Simulation summary

| Formula | System | Theory | Remark | ¹⁷O quadrupole coupling C_Q (eQV_zz/h) [MHz] |
|---|---|---|---|---|
| amorphous InGaZnO4 (cooled at 3 K/ps) | O atom (bonded to 3 In and 1 Ga; 2.82 Å from the defect) at an O vacancy (charge 0; the missing O was bonded to 3 In and 1 Zn; nearest metals Zn at 1.7 Å, In at 1.8 Å, In at 2.6 Å, In at 3.1 Å and In at 3.3 Å) | HSE06 on r2SCAN geometries | such values missed their lab check; a learned potential made the glass | -3.79 |